Crystal	Symmetry	System	Theory	Remark	Result
V5Mo3	P4/mmm	(110) surface, 8.5 Å film	HISS	-	work function φ 4.80 eV
Fe₃Co	P4/nmm, tetragonal	(100) surface plane, 8.4 Å slab	r2SCAN	-	⟨dNN⟩ 2.409 Å; extent of the slab's atomic coordinates along the surface normal 7.065 Å; min. internuclear distance 2.368 Å
NbW	Fd3̄m, cubic	(111) surface plane, 14.8 Å slab	PBEsol+SOC	-	work function φ 3.67 eV
CaMgCu	P4/nmm, tetragonal	(100) surface plane, 16.9 Å slab	SG4	-	DOS within ~0.2 eV of EF 0.685 states/eV per atom
MgV₄S₈	F4̄3m, cubic	Te dopant on a S site (4-fold site), substituted fraction x = 1/32	PBEsol	-	cell spin magnetic moment 22.06 μ_B; highest spin magnetic moment among all atomic sites 1.268 μ_B
ZrS₃	-	Cl dopant on a S site (3-fold site) in a sheet, x_Cl = 16.7%	r2SCAN	doubtful: the k-mesh, or the interpolation on it, may be too coarse	work function φ 5.19 eV
VMoAs₄	Cm, monoclinic	(010) surface plane, 8.2 Å slab	PET-OMat-S (machine-learned potential)	-	surface energy per unit area 1.33 J m⁻²
SrCaHgAs₂	Cmc2₁, orthorhombic	(110) surface plane, 12.7 Å slab	WC	-	ionization potential 3.16 eV
Ga4Se3S	P-6m2	-	rVV10	-	bulk modulus K 32 GPa
ScRuIn	I4mm, tetragonal	(110) surface plane, 11.8 Å slab	PET-OMat-S (machine-learned potential)	-	surface energy per unit area 1.24 J m⁻²
K₂Li₂HfSe₄	C2/m, monoclinic	neutral vacancy on the Se sublattice (3-fold site), vs. pure elements, 27 atoms/cell	PET-MAD-S 1.6 (machine-learned potential)	-	E_f 4.63 eV
ZrTi₄Ir	C2/m, monoclinic	-	PBEsol	-	bulk modulus K 138 GPa
MgTe	P42/mnm	-	PET-MAD-S 1.6+D3(BJ) (machine-learned potential)	doubtful: the cell is unstable against strain in DFT	modulus of rigidity (Hill average) 7.50 GPa; polycrystalline Young's modulus (Hill) 20.94 GPa; second-order elastic constant C11 35.82 GPa; second-order elastic constant C12 31.00 GPa; second-order elastic constant C13 29.37 GPa; second-order elastic constant C33 59.74 GPa
Mn2Fe3Co2	C2/m	(110) surface, 11.4 Å film	r2SCAN	-	work function φ 4.15 eV
Ni3Zn4	P63/m	In substituting for Zn (next to 9 Ni and 3 Zn), 1 in 16	r2SCAN	-	a 6.882 Å; c-axis length 4.169 Å; average distance from the dopant site to its 12 nearest neighbors 2.635 Å; ΔV/V (per-atom volumes) 2.271 %
In₂Ga₁₃Al₉N₁₅P₉	P31m, trigonal	dopants close together	r2SCAN	-	a 5.922 Å; c-axis length 22.87 Å; minimum distance between the two indium atoms 3.419 Å